| compound | space group | system | method | polar optical phonon (POP) fraction of intrinsic hole scattering at 600 K [%] | polar optical phonon scattering rate of holes in the pure crystal at 600 K [per ps] | S (AMSET, p = 10¹⁹ cm⁻³, T = 600 K) [μV K⁻¹] |
|---|---|---|---|---|---|---|
| PbBi2Te4 | R-3m | temperature: 600, bands: hse06, carriers: holes, doping: 19 | AMSET without the carriers' screening of phonons (r2SCAN's bands fitted to HSE06's, with spin-orbit coupling) | 82 | 121.8 | 284 |